Compound	Case	Method	Remark	Result
the reaction SiH2F2* → SiHF2* + H* on Co/Si-terminated CoSi(100)	-	rev-vdW-DF2	this method missed its lab check; it probably has a faster way to split	activation energy from the adsorbed reactant 0.25 eV; saddle-point energy with respect to the gaseous reactant -0.96 eV
scission of a ring bond in cyclo[C(CHC)CHCHCHCH]*, yielding CHCHCHC(CH)CHC*, on Rh(111)	-	rev-vdW-DF2	this method missed its lab check	activation energy from the adsorbed reactant 1.17 eV
conversion of the ring species cyclo[C(CH2)CHCHCHCH]* to cyclo[C(CH2)CCHCHCH]* with release of H* onto Al/Sc-terminated Al3Sc(111)	-	r2SCAN+rVV10//rev-vdW-DF2	the same calculation in rev-vdW-DF2 missed its lab check	activation energy from the adsorbed reactant 1.52 eV; saddle-point energy with respect to the gaseous reactant -1.10 eV
surface reaction NH(ads) → H(ads) + N(ads) on Ru(10-11)	-	optB88-vdW//rev-vdW-DF2	the same calculation in rev-vdW-DF2 missed its lab check	activation energy from the adsorbed reactant 1.25 eV
breakdown of CH3C already adsorbed on Si-terminated NbSi2(10-12) into CH3* and adsorbed C	-	rev-vdW-DF2	this method missed its lab check; the surface itself rearranges	activation energy from the adsorbed reactant 2.15 eV
loss of one H atom from adsorbed CH3CCH3 to the surface, forming CH3CCH2* and H*, on Si-terminated NiSi2(111)	-	RPBE//rev-vdW-DF2	-	activation energy from the adsorbed reactant 0.36 eV
reaction C2H5* → C2H4* + H* on Al-terminated θ-CuAl2(001) precovered with 4.1 C2H5 per nm²	1.46 nm² of surface per periodic cell	optB88-vdW//rev-vdW-DF2	the same calculation in rev-vdW-DF2 missed its lab check on clean surfaces' barriers; the surface itself rearranges	activation energy from the adsorbed reactant 1.37 eV; Ea of the reverse step, with the products adsorbed apart as the reference 1.19 eV; transition-state energy relative to that on the clean surface, both referenced to the gas phase 0.12 eV
elementary step Mo(CO)5* + * → Mo(CO)4* + CO* on Mo(110)	-	r2SCAN+rVV10//rev-vdW-DF2	the same calculation in rev-vdW-DF2 missed its lab check; the barrier may be too low, as DFT didn't follow the whole path	activation energy from the adsorbed reactant 0.22 eV
HN(CH3)2* decomposition to N(CH3)2* + H* on the Si termination of C49-TiSi2(021) in the a < c < b cell setting	-	r2SCAN+rVV10//rev-vdW-DF2	the same calculation in rev-vdW-DF2 missed its lab check	activation energy from the adsorbed reactant 0.97 eV; saddle-point energy with respect to the gaseous reactant -0.27 eV
the reaction CF3C(O)CCOH* → CF3C(O)CCO* + H* on Ir(211)	-	r2SCAN+rVV10//rev-vdW-DF2	the same calculation in rev-vdW-DF2 missed its lab check	activation energy from the adsorbed reactant 0.87 eV; saddle-point energy with respect to the gaseous reactant -4.10 eV
the reaction BHCl2* → BHCl* + Cl* on Ni(111)	-	r2SCAN+rVV10//rev-vdW-DF2	the same calculation in rev-vdW-DF2 missed its lab check	activation energy from the adsorbed reactant 0.11 eV; saddle-point energy with respect to the gaseous reactant -1.80 eV
CH3NH2_ads → CH3_ads + NH2_ads on Mo2N(001) (β phase, Mo/N surface termination)	-	RPBE//rev-vdW-DF2	-	activation energy from the adsorbed reactant 2.33 eV; saddle-point energy with respect to the gaseous reactant 1.58 eV
the reaction CCHCHCHCHC* → CHCHCHC* + CHC* on Si-terminated Mo3Si(110)	-	r2SCAN+rVV10//rev-vdW-DF2	the same calculation in rev-vdW-DF2 missed its lab check	activation energy from the adsorbed reactant 1.51 eV
elementary step cyclo[CH2CH2CH2CH2CH2CH2CHCH]* → cyclo[CH2CH2CH2CHCH2CH2CHCH]* + H* over Si-terminated IrSi(011) (lattice parameters b < a < c)	-	optB88-vdW//rev-vdW-DF2	the same calculation in rev-vdW-DF2 missed its lab check	activation energy from the adsorbed reactant 1.88 eV; saddle-point energy with respect to the gaseous reactant 0.48 eV
the reaction CHOH* → CH* + OH* on Al-terminated Al3Ta(110)	-	rev-vdW-DF2	this method missed its lab check	activation energy from the adsorbed reactant 0.05 eV
the reaction Ti(CH3CH(CH3)O)(NH2)* → Ti(NH2)* + CH3CH(CH3)O* on N/Ti-terminated TiN(100)	-	rev-vdW-DF2	this method missed its lab check; the saddle has no imaginary mode on a rigid slab	activation energy from the adsorbed reactant 2.21 eV